Simulation summary

La3Co7Pt2 [R-3m] by r²SCAN → per-atom electron population of the occupied La(5d) states 2.6, occupied La 5d band centre relative to E$_{F}$ -2.55 eV, per-atom electron population of the occupied La(4f) states 0.2, occupied La 4f band centre relative to E$_{F}$ -1.75 eV, per-atom electron population of the occupied Co(3d) states 7.7, occupied Co 3d band centre relative to E$_{F}$ -2.23 eV
Ni$_{4}$InSi [Pmc2$_{1}$, orthorhombic] by r²SCAN → per-atom electron population of the occupied Ni(3d) states 8.9, occupied Ni 3d band centre relative to E$_{F}$ -1.92 eV, per-atom electron population of the occupied In(5s) states 1.2, occupied In 5s band centre relative to E$_{F}$ -6.72 eV, per-atom electron population of the occupied In(5p) states 2.5, occupied In 5p band centre relative to E$_{F}$ -3.91 eV
LaRhPdAl$_{2}$ [P4/nmm, tetragonal] by r²SCAN → per-atom electron population of the occupied Rh(4d) states 8.5, occupied Rh 4d band centre relative to E$_{F}$ -2.80 eV, per-atom electron population of the occupied Al(3p) states 2.0, occupied Al 3p band centre relative to E$_{F}$ -2.77 eV
KScCu$_{2}$P$_{2}$ [P$\bar{3}$m1, trigonal] by r²SCAN → per-atom electron population of the occupied P(3p) states 4.4, occupied P 3p band centre relative to E$_{F}$ -3.63 eV
Mg$_{2}$PdIn [P6$_{3}$/mmc, hexagonal] by r²SCAN → per-atom electron population of the occupied Pd(4d) states 9.5, occupied Pd 4d band centre relative to E$_{F}$ -3.35 eV, per-atom electron population of the occupied In(5s) states 1.5, occupied In 5s band centre relative to E$_{F}$ -5.72 eV, per-atom electron population of the occupied In(5p) states 3.0, occupied In 5p band centre relative to E$_{F}$ -2.56 eV
AgZnFeF₆ [P3̄1c, no. 163] by r2SCAN+U → per-atom electron population of the occupied Ag(4d) states 9.9, occupied Ag 4d band center relative to the valence band maximum -0.59 eV, per-atom electron population of the occupied Zn(3d) states 10, occupied Zn 3d band center relative to the valence band maximum -4.59 eV, per-atom electron population of the occupied Fe(3d) states 5.5, occupied Fe 3d band center relative to the valence band maximum -6.96 eV
Ca$_{6}$Bi$_{3}$O [Cmc2$_{1}$, orthorhombic] by r2SCAN+rVV10 → per-atom electron population of the occupied Bi(6s) states 1.8, occupied Bi 6s band centre relative to E$_{F}$ -11.28 eV, per-atom electron population of the occupied Bi(6p) states 4.9, occupied Bi 6p band centre relative to E$_{F}$ -2.69 eV, per-atom electron population of the occupied O(2p) states 5.4, occupied O 2p band centre relative to E$_{F}$ -5.11 eV
ScHfPdAu [F$\bar{4}$3m, cubic] by r²SCAN → per-atom electron population of the occupied Sc(3d) states 1.8, occupied Sc 3d band centre relative to E$_{F}$ -2.53 eV, per-atom electron population of the occupied Hf(5d) states 3.0, occupied Hf 5d band centre relative to E$_{F}$ -2.70 eV, per-atom electron population of the occupied Pd(4d) states 9.2, occupied Pd 4d band centre relative to E$_{F}$ -3.66 eV
BaIn$_{3}$Al [I4mm, tetragonal] by r²SCAN → per-atom electron population of the occupied Al(3p) states 2.4, occupied Al 3p band centre relative to E$_{F}$ -2.94 eV
ZrMnFeP$_{2}$ [I$\bar{4}$m2, tetragonal] by r²SCAN → per-atom electron population of the occupied P(3p) states 3.5, occupied P 3p band centre relative to E$_{F}$ -5.56 eV
Sr$_{2}$In$_{3}$Ge [Pmm2, orthorhombic] by r²SCAN → per-atom electron population of the occupied Ge(4p) states 3.3, occupied Ge 4p band centre relative to E$_{F}$ -2.55 eV
ordered LaPt$_{2}$As$_{0.5}$P$_{1.5}$ [P$\bar{4}$m2, tetragonal] by r²SCAN → per-atom electron population of the occupied La(5d) states 2.2, occupied La 5d band centre relative to E$_{F}$ -3.33 eV, per-atom electron population of the occupied La(4f) states 0.2, occupied La 4f band centre relative to E$_{F}$ -2.27 eV, per-atom electron population of the occupied Pt(5d) states 8.8, occupied Pt 5d band centre relative to E$_{F}$ -4.13 eV
ZrAu$_{2}$Zn$_{8}$ [Immm, orthorhombic] by r²SCAN → per-atom electron population of the occupied Zr(4d) states 4.0, occupied Zr 4d band centre relative to E$_{F}$ -2.19 eV, per-atom electron population of the occupied Au(5d) states 9.7, occupied Au 5d band centre relative to E$_{F}$ -5.17 eV, per-atom electron population of the occupied Zn(3d) states 10, occupied Zn 3d band centre relative to E$_{F}$ -7.78 eV
Y$_{2}$Te$_{3}$ [P$\bar{1}$, triclinic] by r2SCAN+rVV10 → per-atom electron population of the occupied Y(4d) states 1.8, per-atom electron population of the occupied Te(5s) states 1.7, occupied Te 5s band center relative to the valence band maximum -10.47 eV, per-atom electron population of the occupied Te(5p) states 4.6, occupied Te 5p band center relative to the valence band maximum -2.03 eV
HfCoGe$_{2}$ [P4/nmm, tetragonal] by r²SCAN → per-atom electron population of the occupied Ge(4p) states 2.9, occupied Ge 4p band centre relative to E$_{F}$ -3.59 eV
ordered Zr$_{0.5}$Ti$_{1.5}$Mo [P4/mmm, tetragonal] by r²SCAN → per-atom electron population of the occupied Zr(4d) states 3.2, occupied Zr 4d band centre relative to E$_{F}$ -1.35 eV, per-atom electron population of the occupied Ti(3d) states 2.8, occupied Ti 3d band centre relative to E$_{F}$ -1.39 eV, per-atom electron population of the occupied Mo(4d) states 5.5, occupied Mo 4d band centre relative to E$_{F}$ -1.72 eV
KPt$_{2}$Te$_{3}$ [R$\bar{3}$m, rhombohedral] by r2SCAN+rVV10 → per-atom electron population of the occupied Te(5p) states 4.3, occupied Te 5p band center relative to the valence band maximum -3.10 eV
C$_{18}$H$_{17}$N$_{3}$ [P$\bar{1}$, triclinic] by r2SCAN+rVV10 → per-atom electron population of the occupied C(2p) states 2.8, occupied C 2p band center relative to the valence band maximum -4.90 eV, per-atom electron population of the occupied H(1s) states 0.7, occupied H 1s band center relative to the valence band maximum -5.18 eV, per-atom electron population of the occupied N(2p) states 3.5, occupied N 2p band center relative to the valence band maximum -3.47 eV
Ga$_{2}$TeS$_{2}$ [Cc, monoclinic] by r2SCAN+rVV10 → per-atom electron population of the occupied Ga(4s) states 1.0, occupied Ga 4s band center relative to the valence band maximum -7.32 eV, per-atom electron population of the occupied Ga(4p) states 1.7, per-atom electron population of the occupied Te(5s) states 1.7, occupied Te 5s band center relative to the valence band maximum -10.65 eV, per-atom electron population of the occupied Te(5p) states 4.1
DyPtP [P$\bar{6}$m2, hexagonal] by r²SCAN → per-atom electron population of the occupied Dy(5d) states 2.1, occupied Dy 5d band centre relative to E$_{F}$ -3.22 eV, per-atom electron population of the occupied Pt(5d) states 8.9, occupied Pt 5d band centre relative to E$_{F}$ -4.05 eV, per-atom electron population of the occupied P(3p) states 3.8, occupied P 3p band centre relative to E$_{F}$ -4.15 eV
CsMnTe$_{2}$ [C2/m, monoclinic] by r2SCAN+rVV10 → per-atom electron population of the occupied Te(5p) states 4.8, occupied Te 5p band center relative to the valence band maximum -2.36 eV
Ba9In3N2 [P-3m1] by r²SCAN → per-atom electron population of the occupied N(2p) states 4.7, occupied N 2p band centre relative to E$_{F}$ -1.95 eV
PdH$_{2}$S$_{4}$O$_{14}$ [P2$_{1}$/c, monoclinic] by r2SCAN+rVV10 → per-atom electron population of the occupied Pd(4d) states 8.4, occupied Pd 4d band center relative to the valence band maximum -1.91 eV, per-atom electron population of the occupied H(1s) states 0.3, occupied H 1s band center relative to the valence band maximum -9.57 eV, per-atom electron population of the occupied S(3p) states 1.2, occupied S 3p band center relative to the valence band maximum -7.01 eV
TlGaHfBr$_{6}$ [P$\bar{3}$1c, trigonal] by r2SCAN+rVV10 → per-atom electron population of the occupied Tl(6s) states 2.0, occupied Tl 6s band center relative to the valence band maximum -3.94 eV, per-atom electron population of the occupied Tl(6p) states 0.8, per-atom electron population of the occupied Ga(4s) states 1.9, occupied Ga 4s band center relative to the valence band maximum -2.80 eV, per-atom electron population of the occupied Ga(4p) states 0.9